{"formula": "glassy silicon-antimony-tellurium (45 at.% Si, 22 at.% Sb and 33 at.% Te)", "xc": "r2SCAN with HSE06's shift", "remark": "a learned potential made the glass", "refractive index at 1550 nm": 4.347}
{"formula": "glassy germanium-arsenic-sulfur (19 at.% Ge, 15 at.% As and 66 at.% S)", "xc": "r2SCAN with HSE06's shift", "remark": "a learned potential made the glass", "refractive index at 1550 nm": 2.152}